ZnNi2O4 (I41/a) was studied in r2SCAN+U, where its nickel site moment equals 1.00 μB.

MnFe7 (No. 139) was studied in DFT-r2SCAN, where its manganese site moment equals 3.46 μB.

Cu2ZnO4 (No. 227) was studied in DFT-r2SCAN, where its copper site moment equals 1.03 μB, its zinc site moment equals 0.06 μB and its oxygen site moment equals 0.45 μB.

EuNbO4 (No. 15) was studied in DFT-r2SCAN, where its europium site moment equals 5.96 μB.

Within r2SCAN+U, CsNi2F6 (No. 227) is found to have a nickel site moment of 1.45 μB.